Computed values

Task: estimate the RPBE ΔSCF on r2SCAN+rVV10 geometries result for a surface Ti atom (bonded to 9 Si, and to N of the adsorbate; 2.1 Å below the adsorbate-free surface's top heavy atom) beside reacted NF3 (split into N (on Si and Ti), F (on Si) and 2 × F (on Ti)) on bare C54-TiSi2(001) (coverage 0.64 per nm²) (remark: its lab check passed, but had no case like this; the thin slab distorts; the surface is metastable, as it has a lower form; other products may be lower).
Answer: E<sub>B</sub>(Ti 2p3/2) − E<sub>B</sub>(substrate Ti 2p3/2) 0.29 eV

Q: What does r2SCAN ΔSCF on r2SCAN+rVV10 geometries give for a surface Ti atom (bonded to 4 N, and to N of the adsorbate; 0.2 Å below the adsorbate-free surface's top heavy atom; one of 2 alike) beside adsorbed atomic N on bare TiN(100) (coverage 0.86 per nm²) (remark: its lab check passed, but had no case like this; a bond of the surface opens)?
A: The E<sub>B</sub>(Ti 2p3/2) − E<sub>B</sub>(substrate Ti 2p3/2) is -0.08 eV, the initial-state contribution to the substrate-referenced titanium 2p3/2 binding-energy shift is -0.04 eV and the screening component of the substrate-referenced titanium 2p3/2 binding-energy shift is -0.04 eV.

Task: estimate the r2SCAN ΔSCF on r2SCAN+rVV10 geometries result for a Ti atom (bonded to 4 Cl, and to 3 O of the surface) of intact adsorbed TiCl4 on clean α-Al<sub>2</sub>O<sub>3</sub>(0001) slab (coverage = 0.73/nm2) (remark: not checked against measurements; partly dissociated, with a bond stretched by over 18%; less sure, as electrons probably drifted into a level that the hole pulls down; less sure for a transition metal in a compound).
Answer: Ti 2p3/2 chemical shift referenced to the titanium atom bonded to 4 Cl in the free TiCl<sub>4</sub> molecule -1.49 eV and Ti 2p3/2 BE shift due to final-state effects, referenced to Ti with 4 bonded Cl neighbors in TiCl<sub>4</sub> vapor -1.80 eV

Q: What does r2SCAN ΔSCF on r2SCAN+rVV10 geometries give for a surface Ti atom (bonded to 5 O; 1.7 Å below the surface's top heavy atom; one of 9 alike) of hydroxylated anatase TiO2(001), with 4.7 terminal OH per nm² (remark: the real surface's full reconstruction is left out; less sure for a transition metal in a compound)?
A: The E<sub>B</sub>(Ti 2p3/2) − E<sub>B</sub>(substrate Ti 2p3/2) is -0.29 eV, the initial-state contribution to the substrate-referenced titanium 2p3/2 binding-energy shift is -0.60 eV and the screening component of the substrate-referenced titanium 2p3/2 binding-energy shift is 0.31 eV.